Simulation summary

optB88-vdW//rev-vdW-DF2 gives Al(CH3)2Cl/Al-terminated Al3Ti(110) with an Br precoverage of 8.6 nm⁻² (periodic surface cell of 1.4 square nanometres) (remark: the same calculation in rev-vdW-DF2 missed its lab check on clean surfaces; the surface itself rearranges; the layer rearranges into a lower form than its reference; an adsorbate has partly split; an adsorbed state may be short-lived; may include a further rebuilding of the surface; it binds differently on the clean surface) a shift in adsorption energy vs. the clean surface (positive if weaker) of 0.63 eV.

RPBE//rev-vdW-DF2 gives H2 on Si-terminated IrSi(011) (cell axes b < a < c) pre-covered with 8.9 Cl/nm² (periodic surface cell of 1.57 square nanometres) (remark: the same calculation in rev-vdW-DF2 missed its lab check on clean surfaces; it binds differently on the clean surface) a shift in adsorption energy vs. the clean surface (positive if weaker) of 0.20 eV.

rev-vdW-DF2 gives chd adsorbed on Ru(0001) precovered with 11.8 F per nm² (1.02 nm² cell, chd: 1,3-cyclohexadiene) (remark: this method missed its lab check on clean surfaces; includes a transfer of charge that depends on the cell, and is probably overstated; it binds differently on the clean surface) a shift in adsorption energy vs. the clean surface (positive if weaker) of 1.33 eV.

rev-vdW-DF2 gives SiH2CH3 adsorbed on the Ni/Si-terminated (111) surface of NiSi precovered with 0.6 iPr-dad per nm² (1.54 nm² cell, iPr-dad: 1,4-diisopropyl-1,4-diazabutadiene) (remark: this method missed its lab check on clean surfaces; the clean surface's cell may differ in width) a shift in adsorption energy vs. the clean surface (positive if weaker) of -0.02 eV.

r2SCAN+rVV10//rev-vdW-DF2 predicts that Si3H8 on Co/Si-terminated CoSi(100) with preadsorbed Cp (1.9 nm⁻²) (periodic surface cell of 1.56 square nanometres) (remark: the same calculation in rev-vdW-DF2 missed its lab check on clean surfaces; an adsorbate has partly split; an adsorbed state may be short-lived; it may split as it lands; the slab's lower magnetic state isn't used; the clean surface's cell may differ in width) has a shift in adsorption energy vs. the clean surface (positive if weaker) of 0.39 eV.

rev-vdW-DF2 predicts that Al(C2H5)3 adsorbed on Al-terminated γ-TiAl(110) precovered with 3.7 N(CH3)2 per nm² (1.37 nm² cell) (remark: this method missed its lab check on clean surfaces; it may split as it lands; an adsorbed state may be short-lived; it binds differently on the clean surface) has a shift in adsorption energy vs. the clean surface (positive if weaker) of 0.52 eV.

r2SCAN+rVV10//rev-vdW-DF2 gives Ni(Me-amd)2 adsorbed on Al/Ni-terminated NiAl(110) precovered with 2.4 Me-amd per nm² (1.64 nm² cell, Me-amd: N,N'-dimethylacetamidinate) (remark: the same calculation in rev-vdW-DF2 missed its lab check on clean surfaces; an adsorbed state may be short-lived; it binds differently on the clean surface) a shift in adsorption energy vs. the clean surface (positive if weaker) of 1.47 eV.

r2SCAN+rVV10//rev-vdW-DF2 predicts that Rh(CH2CHCH2)3 adsorbed on Rh(211) precovered with 11.2 H per nm² (1.78 nm² cell) (remark: the same calculation in rev-vdW-DF2 missed its lab check on clean surfaces; an adsorbed state may be short-lived; it may split as it lands; the slab's lower magnetic state isn't used) has a shift in adsorption energy vs. the clean surface (positive if weaker) of 1.74 eV.

rev-vdW-DF2 predicts that MoBr4* on NH-precovered Mo(110), 10.7 NH nm⁻² (periodic surface cell of 1.12 square nanometres) (remark: this method missed its lab check on clean surfaces; an adsorbed state may be short-lived; it may split as it lands; the clean surface was searched harder than the layer) has a shift in adsorption energy vs. the clean surface (positive if weaker) of 3.22 eV.

rev-vdW-DF2 predicts that Ti(N(CH3)2)4 adsorbed on Si-terminated C54-TiSi2(111) precovered with 7.7 CH3 per nm² (1.82 nm² cell) (remark: this method missed its lab check on clean surfaces; the surface itself rearranges; the clean surface was searched harder than the layer; it binds differently on the clean surface) has a shift in adsorption energy vs. the clean surface (positive if weaker) of 1.30 eV.

optB88-vdW//rev-vdW-DF2 gives NbH3Cp2 adsorbed on Si-terminated NbSi2(10-12) precovered with 4.9 I per nm² (periodic surface cell of 2.05 square nanometres) (remark: the same calculation in rev-vdW-DF2 missed its lab check on clean surfaces; the surface itself rearranges; the clean surface was searched harder than the layer) a shift in adsorption energy vs. the clean surface (positive if weaker) of 0.26 eV.

rev-vdW-DF2 gives Ru(acac)3 adsorbed on Al-terminated RuAl(100) precovered with 22.3 Ru per nm² (1.61 nm² cell, acac: acetylacetonate) (remark: this method missed its lab check on clean surfaces; the search may have missed a lower arrangement of the layer; it binds differently on the clean surface) a shift in adsorption energy vs. the clean surface (positive if weaker) of -3.81 eV.

r2SCAN+rVV10//rev-vdW-DF2 predicts that SiH3(ads) on Si-terminated t-WSi2(112) with preadsorbed Si (7.2 nm⁻²) (periodic surface cell of 1.24 square nanometres) (remark: the same calculation in rev-vdW-DF2 missed its lab check on clean surfaces; the surface itself rearranges; an adsorbed state may be short-lived) has a shift in adsorption energy vs. the clean surface (positive if weaker) of 0.08 eV.

r2SCAN+rVV10//rev-vdW-DF2 gives NiCp(NO) adsorbed on Ni-terminated δ-Ni2Si(100) (axes b < a < c) precovered with 13.4 Si per nm² (periodic surface cell of 1.05 square nanometres) (remark: the same calculation in rev-vdW-DF2 missed its lab check on clean surfaces; an adsorbed state may be short-lived; an adsorbate's ring lies on the surface, and has nearly left its metal; it binds differently on the clean surface) a shift in adsorption energy vs. the clean surface (positive if weaker) of -0.01 eV.

RPBE//rev-vdW-DF2 gives SiH2I2 adsorbate on CoSi2(111) (Si termination) precovered with acetylacetonate at 3.4 nm⁻² (1.49 nm² cell, acac: acetylacetonate) (remark: the same calculation in rev-vdW-DF2 missed its lab check on clean surfaces; the surface itself rearranges; the layer rearranges into a lower form than its reference; the layer has a lower arrangement that the search missed; the clean surface's cell may differ in width) a shift in adsorption energy vs. the clean surface (positive if weaker) of -0.08 eV.

RPBE//rev-vdW-DF2 predicts that SiH3Cl/Si-terminated Mo3Si(110) with an Mo precoverage of 17.7 nm⁻² (periodic surface cell of 1.35 square nanometres) (remark: the same calculation in rev-vdW-DF2 missed its lab check on clean surfaces; an adsorbed state may be short-lived; it may split as it lands; it binds differently on the clean surface) has a shift in adsorption energy vs. the clean surface (positive if weaker) of 0.66 eV.